{"formula": "bixbyite-phase In2O3(111) after hydroxylation, with 3.4 OH/nm² in bridging positions", "case": "surface In atom (bonded to 5 O; 1.4 Å below the adsorbate-free surface's top heavy atom) beside the adsorbed product of the step O-InMe2* + O3 → O-InMe(CH2-OOOH)* (earlier: InMe3 binds at O-H and loses Me as CH4), 0.56 nm⁻² coverage", "xc": "PBEsol ΔSCF on r2SCAN+rVV10 geometries", "remark": "its lab check passed, but had no case like this; its calibration, in a metal, may not carry over; the product may have lower forms", "In 3d5/2 core ionization energy (relative to the vacuum level of the surface with no adsorbate, calibrated using one experimental peak) [eV]": 448.56}